According to RPBE//rev-vdW-DF2, the reaction Pt(CH3C(O)CHC(CH2)O)(acac)* → Pt(acac)* + CH3C(O)CHC(CH2)O* on Si-terminated PtSi(011) (axes b < a < c) (acac: acetylacetonate) (remark: this method puts whole depositions too far uphill) has a ΔE of reaction with adsorbates at infinite separation of -0.55 eV.

According to r2SCAN meta-GGA, wurtzite GaN with Mg on 16.7% of the cation sites and Si on 16.7% of the cation sites ((0001) film at -2% biaxial strain, one quasi-random Ga32Mg8Si8N48 cell) (remark: not checked against measurements) has an a-axis lattice parameter of 3.108 Å and a lattice constant c of 5.189 Å.

At the ωB97M-V//ωB97X-D3(BJ) level, gaseous MoOFCl⁻ (anion of: chlorofluorooxomolybdenum) shows a multiplicity of the electronic ground state of 2.

At the ωB97X-D3(BJ) level, the transition state for gas-phase ligand exchange between MoO<sub>2</sub>Br<sub>2</sub> and Al(C<sub>2</sub>H<sub>5</sub>)<sub>3</sub> to give MoO<sub>2</sub>(C<sub>2</sub>H<sub>5</sub>)Br and Al(C<sub>2</sub>H<sub>5</sub>)<sub>2</sub>Br (on the singlet potential energy surface) shows an abs(ν<sub>imag</sub>) of 85 1/cm, a bond length d_O–Al of the additional bond between the two reacting species of 2.00 Å, an O-Al Mayer bond order (extra bond between the reactants) of 0.35 and a Σq_Hirshfeld (atoms of reactant 1) of 0.20 e.

According to LAK + Boltzmann transport with a constant mean free path, C15 LuRh<sub>2</sub> (space group Fd-3m) (structure optimized with r2SCAN) (remark: not checked against measurements) has a [ρ(B) − ρ(0)]/ρ(0) (orbital, B ⊥ J, mean of three axes, Bλ = 100 T nm) of 2.6 %, a [ρ(B) − ρ(0)]/ρ(0) (orbital, B ⊥ J, mean of three axes, Bλ = 1000 T nm) of 62 %, an ordinary (orbital) longitudinal magnetoresistance averaged over three axes at a field–mean-free-path product of 100 T nm of 0.86 % and an ordinary (orbital) longitudinal magnetoresistance averaged over three axes at a field–mean-free-path product of 1000 T nm of 14 %.

At the r²SCAN+rVV10 level, the antipolar Pbca phase of ZrO<sub>2</sub> with Sr substituted on 3.12% of the cation sites and 1.56% of the O sites vacant for charge compensation (coherent with the (111) plane of the polar phase at -3% biaxial strain, in its own most stable orientation, one SQS supercell (Zr<sub>31</sub>SrO<sub>63</sub>)) shows a mean Bader charge on Sr atoms of 1.59 e, a mean Bader charge on Zr atoms of 2.68 e and a mean Bader charge on O atoms of -1.34 e.

According to PBE0-D3(BJ)//ωB97X-D3(BJ), the gas-phase dissociative ionization e⁻ + Hf(MeCp)2(OMe) → Hf(MeCp)(OMe) + MeCp⁺ + 2 e⁻ (remark: not checked against measurements; a ground state's spin is unsure) has a thermochemical threshold at 0 K of 12.25 eV.

At the ωB97M(2)//PBE0-D3(BJ) level, the gas-phase reaction [GaH2(NMe2)]2 → 2 GaH2(NMe2) (remark: not checked against measurements) shows a dissociation enthalpy ΔH at 298 K of 191.9 kJ mol⁻¹.